Calculations on a Zn antisite on the Ga site (ZnGa) in lanthanum zinc gallium selenide (La₃ZnGaSe₇) (space group No. 173) with r2SCAN+rVV10 with HSE06 band edges yield a transition level above valence band (+1/-1) of 0.26 eV and a transition level below conduction band (+1/-1) of 2.20 eV.
With DFT-HSE06, we obtain for a N interstitial next to a H interstitial (Nᵢ–Hᵢ) in wurtzite gallium nitride (space group No. 186) a transition level above valence band (+2/+1) of 0.08 eV, a transition level below conduction band (+2/+1) of 3.12 eV, a transition level above valence band (+1/0) of 1.72 eV and a transition level below conduction band (+1/0) of 1.48 eV.
Calculations on an O substitutional on P (OP) in sodium mercury phosphide (Na₄HgP₂) (space group No. 166) with r2SCAN+rVV10 with HSE06 band edges (remark: further charges may be stable) yield a transition level above valence band (+1/-1) of 1.01 eV and a transition level below conduction band (+1/-1) of 0.58 eV.
Calculations on a K substitutional on Ba (KBa) in barium lanthanum tantalum oxide (Ba₂LaTaO₆) (space group No. 14) with DFT-HSE06 yield a transition level above valence band (+1/-1) of 0.91 eV and a transition level below conduction band (+1/-1) of 4.18 eV.